Computed values

* WNiCu2 (Pmm2): DFT-r2SCAN magnetization M 0.0 μB per atom